Within GGA-PBEsol, Ru6GeSi2 (space group P-62m) is found to have a formation energy from the elements of -0.2 eV per atom.
Within MS-B86bl, orthorhombic CsRbCaBrI3 (space group Imm2, no. 44) is found to have a V/N of 52 Å^3/atom.
Within GGA-PBEsol, MgAgPdZn (space group F-43m) is found to have an average DOS within approximately ±0.2 eV of the Fermi level of 0.323 states/eV per atom, a ⟨vF⟩ of 11.01 10⁵ m/s, an isotropic shear modulus μ (Hill approximation) of 28.64 GPa, a VRH-averaged elastic modulus E of 79.13 GPa, an elastic modulus C11 of 120.3 GPa and an elastic modulus C12 of 106.9 GPa.
tetragonal BaNiPF (space group P4/nmm, no. 129) (+1.6% (001) biaxial strain, out-of-plane dimension fixed) was studied in PBEsol+DMFT, where its largest local d moment surviving at long times in the paramagnet equals 0.029 μ_B, its max. instantaneous d moment equals 0.922 μ_B and its QP mass enhancement equals 1.122.
Rb2ZrCl6 (space group R-3) (+2.4% biaxial strain in the (11-20) plane) was studied in HSEsol, where its calculated smallest direct gap equals 4.774 eV.
Within r2SCAN+D3(BJ), rhombohedral gallium(II) sulfide (space group R3m, no. 160) (under biaxial strain of +3% in the (0001) plane) is found to have an energy difference ΔE with respect to the unstrained lattice of 16.51 meV atom⁻¹ and an average of the two in-plane principal stresses (tension taken as positive) of 4.023 GPa.
trigonal Al3PSb2 (space group P3m1, no. 156) was studied in PET-OMAD-S (machine-learned potential), where its mean κ_lat (T = 300 K) equals 21.37 W/(m·K), its lattice thermal conductivity perpendicular to the c axis at 300 K equals 22.83 W/(m·K), its κL,c(300 K) equals 18.46 W/(m·K) and its average lattice thermal conductivity of the isotopically pure crystal at 300 K equals 21.63 W/(m·K).
monoclinic Pt2Si2S3O3 (space group Cm, no. 8) was studied in GGA-PBEsol, where its electron effective mass m* equals 0.74 m0.
Within GGA-PBEsol, trigonal KRhO2 (space group P-3m1, no. 164) is found to have an elastic modulus C13 of 53.83 GPa, an elastic modulus C33 of 238.8 GPa, an elastic modulus C44 of 34.90 GPa, a polycrystalline Poisson's ratio ν (Hill average) of 0.298, a longitudinal sound velocity vl (polycrystalline) of 5.898 km/s and a polycrystalline transverse sound velocity of 3.166 km/s.
trigonal TaZr2Si3C6 (space group P3m1, no. 156) was studied in HSE, where its calculated band gap equals 0.0 eV.
Within HSE, LaMn2Ge2N (space group Cmmm) (+2% biaxial strain in the (001) plane) is found to have an average DOS within approximately ±0.4 eV of the Fermi level of 0.383 states/eV per atom, a largest on-site spin moment of 3.897 μ_B, an energy difference ΔE with respect to the unstrained lattice of 7.027 meV atom⁻¹ and an average of the two in-plane principal stresses (tension taken as positive) of 3.143 GPa.
cubic TiNbVW (space group F-43m, no. 216) was studied in optB88-vdW (remark: without LO-TO splitting), where its top zone-centre optical mode equals 246 1/cm.